Computed values

| formula | space group | functional | remark | alloy formation enthalpy from the Immm parent compounds Ca₄MgS₅ and Ca₄MgTe₅ [meV atom⁻¹] |
|---|---|---|---|---|
| Ca4MgTe2S3 | Imm2 | revTPSS | doubtful: it includes the strain energy of another functional's geometry | 74.35 |